DFT results

Crystal	Case	Functional	Remark	Result
clean Si(001)-2×1, strained by +3.0% in its plane	reaction SiH4(g) → SiH3* + H* (dissociative adsorption) at the two atoms of one dimer (bare Si and bare Si), 2.51 nm² cell	HSE06-D3(BJ)//r²SCAN+rVV10	not checked against measurements	adsorption energy prior to reaction, negative for binding -0.47 eV; energy of the product relative to the separated reactants -2.38 eV
amorphous SiO<sub>2</sub> surface with an OH density of 4.1 nm⁻²	etch step (*O)2SiF2 + H2O(g) → (*O)SiF2(OH) + *OH (H2O breaking the Si-O back bond; once the site has reacted with 1 HF), 1.45 nm² cell, Si site starting with 1.57 and 1.57 Å bonds to F and 1.61 and 1.61 Å bonds to O	HSE06-D3(BJ)//r²SCAN+rVV10	not checked against measurements; one patch of a glass that a learned potential made; one site of one small amorphous model; the surface is metastable, as it has a lower form	pre-reaction adsorption energy, negative for a bound state -0.76 eV; E(product) − E(separated reactants) -0.37 eV; reaction energy from the separated reactants to the product, at the best site found -0.58 eV